First-principles data

Calculations on the B$_{Si}$ defect in TiSi$_{2}$ (Cmcm) (Si 4c site with nearest-neighbor Si at 2.51 Å) with r2SCAN + defect scattering theory (remark: not checked against measurements; may not be converged with the cell's size) yield a residual resistivity in the dilute limit (averaged over directions) of 2.82 μΩ cm per at.%, a residual resistivity in the dilute limit (along a) of 1.49 μΩ cm per at.%, a residual resistivity in the dilute limit (along b) of 5.46 μΩ cm per at.% and a residual resistivity in the dilute limit (along c) of 1.52 μΩ cm per at.%. Calculations on the XeF$_{2}$/wurtzite ZnO(10$\bar{1}$0) adsorption system, fluorinated surface with 11.9 fluorine atoms/nm² (not dissociated, surface concentration 0.75E14 cm-2) with r2SCAN+rVV10 (remark: the surface is metastable, as it has a lower form; at best metastable, as a reacted form is lower in r2SCAN+rVV10) yield a deformation energy of the surface of 0.27 eV, a deformation energy of the adsorbate of 0.08 eV, an interaction energy of the deformed adsorbate and surface of -1.13 eV, a nonlocal dispersion term of the adsorption energy of -0.24 eV, a zero-point energy change on adsorption of 0.02 eV and a highest harmonic wavenumber of the adsorbate of 562 cm-1. Calculations on the reaction of RhCl(CO)$_{2}$ with Si$_{2}$H$_{6}$ to form Rh(SiH$_{3}$)(CO)$_{2}$ and SiH$_{3}$Cl in the gas phase with PBE0-D3(BJ)//ωB97X-D3(BJ) (remark: not checked against measurements; the saddle lies below the separated products) yield an activation enthalpy at 298 K (from separated reactants, singlet path) of -92.3 kJ/mol. Calculations on Bi-doped antipolar orthorhombic Pbca ZrO$_{2}$ with 12.5% Bi on the cation sites and 3.12% charge-compensating O vacancies on the O sites (relaxed lattice parameters and positions (zero stress), one Zr$_{28}$Bi$_{4}$O$_{62}$ SQS, no configurational averaging) with HSE06 on r2SCAN+rVV10 geometries (remark: not checked against measurements) yield a highest filled level relative to the polar Pca21 phase's (aligned at the anions) of 0.05 eV and a lowest empty level relative to the polar Pca21 phase's (aligned at the anions) of 0.09 eV. With one-shot HSE06 on r2SCAN+rVV10 orbitals and geometries, we obtain for an isolated slab with 6 metal-atom layers built from bulk ferroelectric Pca21 HfO$_{2}$ in the (001) orientation (polar axis c, 1×2 cell, with 2 × (OH⁻ added on the positive face and H⁺ added on the negative face), doped with 1 La for Hf and 1 interstitial H per 52 Å² cell, dopants in the outermost cation layer at the polarization's positive face) (remark: the same calculation in r2SCAN+rVV10 missed its lab check; includes a lasting rearrangement of the host) a segregation energy from the film's middle (negative if favorable) of -1.877 eV per La. With DFT-HSE06, we obtain for MgIn (P4/mmm) (remark: not checked against measurements) a ballistic conductance per area (across the (001) plane) of 0.861 ×10¹⁵ S/m², a ballistic conductance per area (across the (100) plane) of 0.926 ×10¹⁵ S/m², a ballistic conductance per area (across the (110) plane) of 1.01 ×10¹⁵ S/m², a ballistic conductance per area (across the (101) plane) of 0.908 ×10¹⁵ S/m², a ballistic conductance per area (across the (111) plane) of 0.996 ×10¹⁵ S/m² and a ballistic conductance per area (mean over all planes) of 0.945 ×10¹⁵ S/m². With ωB97X-D3(BJ), we obtain for gaseous SiF2(SH) (name: difluoro(sulfanyl)silicon) a zero-point energy of 0.422 eV, a lowest harmonic wavenumber of 159 cm-1 and a highest harmonic wavenumber of 2749 cm-1. Calculations on the reaction [C4H12NSi]* + Ru(C6H6)(chd) → [C4H12NSi]Ru(C6H6)* + chd (Ru(C6H6)(chd) = (benzene)(1,3-cyclohexadiene)ruthenium) at a full inhibitor layer of bis(dimethylamino)dimethylsilane (bound by SiMe2(NMe2)2 + H* → SiC4H12N* + C2H7N; 2.1 per nm²) on amorphous SiO$_{2}$ film surface with an areal OH density of 4.1/nm² (lateral cell area: 1.45 nm²) with HSE06-D3(BJ)//r2SCAN+rVV10 (remark: not checked against measurements; one patch of a glass that a learned potential made; the separated products may be too high; the slab has a lower form) yield a reaction energy (from the separated reactants to the separated products) of 2.55 eV. With DFT-r2SCAN, we obtain for a periodically ordered alloy containing 1 Ge_Si per 8 Si lattice sites in Si (Fd$\bar{3}$m) (Si$_{7}$Ge (P$\bar{4}$3m), uncharged cell, stretched in the [111] direction with all other strains free to relax) (remark: on a k-mesh that may miss the band edges) a calculated band gap (from the highest filled to the lowest empty level, so zero if the guest adds carriers, at 12.5% tensile strain) of 0.11 eV, a calculated band gap (from the highest filled to the lowest empty level, so zero if the guest adds carriers, at 15% tensile strain) of 0.00 eV, a calculated band gap (from the highest filled to the lowest empty level, so zero if the guest adds carriers, at 17.5% tensile strain) of 0.00 eV, a calculated band gap (from the highest filled to the lowest empty level, so zero if the guest adds carriers, at 18.8% tensile strain) of 0.00 eV, a calculated band gap (from the highest filled to the lowest empty level, so zero if the guest adds carriers, at 20% tensile strain) of 0.00 eV and a calculated band gap (from the highest filled to the lowest empty level, so zero if the guest adds carriers, at 21.2% tensile strain) of 0.00 eV. Calculations on a Ga atom (bonded to 5 O; to 4 O without the defect; 2.91 Å from the defect) at interstitial H (charge -1; as a hydroxyl; nearest metals Ga at 2.4 Å, Zn at 2.4 Å, Ga at 2.7 Å, Ga at 2.9 Å and Ga at 2.9 Å) in a-GaZnO (Ga:Zn = 2:1) with LAK on r2SCAN geometries (remark: such values missed their lab check; a learned potential made the glass; metals trap two of the electrons, and in HSE06 such forms are almost never as stable as charge +1; includes a lasting rearrangement of the glass) yield a quadrupole coupling C_Q of ⁷¹Ga of 15.9 MHz. With LAK on r2SCAN geometries, we obtain for an O atom (bonded to 1 In and 2 Zn at 1.86 to 2.08 Å) in amorphous In-Ga-Zn oxide (In:Ga:Zn = 1:1:4) (defect-free, quenched sample 4) (remark: such values missed their lab check; a learned potential made the glass) a quadrupole coupling C_Q of ¹⁷O of 4.31 MHz. Calculations on the gas-phase reaction Zn(tBu)2 → ZnH(tBu) + Me2C=CH2 with transition-state theory on ωB97M-V//PBE0-D3(BJ) (remark: not checked against measurements) yield a log10 of the high-pressure rate constant in s⁻¹ (200 °C) of -7.2, a log10 of the high-pressure rate constant in s⁻¹ (300 °C) of -3.5 and a log10 of the high-pressure rate constant in s⁻¹ (400 °C) of -0.9.